DFT results

compound	symmetry	case	functional	remark	result	experimental value
Na₂Li₂ZrS₂O₂	C2/m, No. 12	-	WC	-	mh* (harmonic average over directions) 0.642 m₀	-
CsRbK2Sr4Bi4	I4mm	+1.6% biaxial strain in the (001) plane	DFT (r2SCAN)	-	mh* (harmonic average over directions) 0.787 m₀; median optical transition energy E_med 3.295 eV; strain energy Es 1.509 meV/atom; average in-plane normal stress (+ tensile, − compressive) 0.330 GPa	-
Zn₂SnGeO₆	R3, No. 146	-	DFT (LDA)	-	mh* (harmonic average over directions) 2.690 m₀	-
Sr₂MgSe₃	P3̄m1, No. 164	-	WC	-	mh* (harmonic average over directions) 0.378 m₀	-
La₃TiO₄Cl₅	Pnma, No. 62	-3% (100) biaxial strain	DFT (r2SCAN)	-	mh* (harmonic average over directions) 0.942 m₀; strain energy Es 15.06 meV/atom; average in-plane normal stress (+ tensile, − compressive) -4.250 GPa	-
C₂₂H₁₈O₂	P1̄, No. 2	at 4 GPa	r²SCAN+D3(BJ)	doubtful: the cell isn't fully relaxed	mh* (harmonic average over directions) 2.877 m₀	-
Sr₂AgSb	Fm3̄m, No. 225	-	hybrid DFT (HSE06)	doubtful: the gap is so narrow that the bands may be inverted	mh* (harmonic average over directions) 0.078 m₀	-
Pb₄S₃Se	Pmm2, No. 25	-	r²SCAN+rVV10	-	mh* (harmonic average over directions) 0.274 m₀	-
Hg2Cd6S7Se	P3m1	-	DFT-PBEsol	doubtful: the gap is so narrow that the bands may be inverted	mh* (harmonic average over directions) 0.213 m₀	-
C₅H₄Cl₂OS₂	C2/c, No. 15	-	r²SCAN+D3(BJ)-ATM	-	mh* (harmonic average over directions) 1.560 m₀	-
epsilon-tellurium tetraiodide	-	uniaxially strained by +2.25% along [001], zero transverse strain	rev-vdW-DF2	-	mh* (harmonic average over directions) 1.455 m₀; strain energy Es 1.105 meV/atom; tension-positive uniaxial stress 0.406 GPa	-
lithium orthotantalate (Li₃TaO₄)	Pmn2₁, No. 31	at 7.5 GPa	DFT-PBEsol	-	mh* (harmonic average over directions) 2.047 m₀	-
4H-zinc sulfide	-	[0001]–[11̄00] shear strain: +5.4%	DFT-PBEsol	-	mh* (harmonic average over directions) 0.412 m₀; strain energy Es 5.110 meV/atom; shear stress 1.575 GPa	unstrained ZnS (phase not stated): hole mass 0.58 m_e
Tl₆AlGaPtO₈	F4̄3m, No. 216	-	DFT (r2SCAN)	doubtful	mh* (harmonic average over directions) 1.573 m₀	-
C₂H₄O₂SSe	Pc, No. 7	at 6 GPa	r²SCAN+rVV10+SOC	-	mh* (harmonic average over directions) 1.125 m₀	-
MgBeHg₄S₆	Cm, No. 8	-	DFT-PBEsol	-	mh* (harmonic average over directions) 0.320 m₀	-
sodium disulfide (NaS)	Cmce, No. 64	[100]–[010] shear strain: +1.5%	DFT (r2SCAN)	doubtful: it relaxed to a cell whose proportions differ from the given one's by over 8%	mh* (harmonic average over directions) 1.756 m₀; strain energy Es 0.427 meV/atom; shear stress 0.291 GPa	-
Mo2S3Te	-	sheet	WC	-	mh* (harmonic average over directions) 3.734 m₀	-
Sr₂AuP	R3m, No. 160	-	N12	doubtful	mh* (harmonic average over directions) 1.695 m₀	-
2H-YCuO₂	-	+1.2% (101̄0) biaxial strain	DFT-PBEsol	doubtful	mh* (harmonic average over directions) 1.666 m₀	-
Ga₅N₂P₂As	Imm2, No. 44	uniaxially strained by +2% along [010], zero transverse strain	DFT (r2SCAN)	doubtful	mh* (harmonic average over directions) 0.187 m₀	-
C₂₀H₁₂Cl₂N₄O₄	Cc, No. 9	-	MVS	-	mh* (harmonic average over directions) 6.031 m₀	-
InGa₆As₇	R3, No. 146	-	DFT-PBEsol	doubtful: the gap is so narrow that the bands may be inverted	mh* (harmonic average over directions) 0.047 m₀	-
C₁₀H₁₀O₂S₂	C2/c, No. 15	-	rVV10	doubtful	mh* (harmonic average over directions) 3.453 m₀	-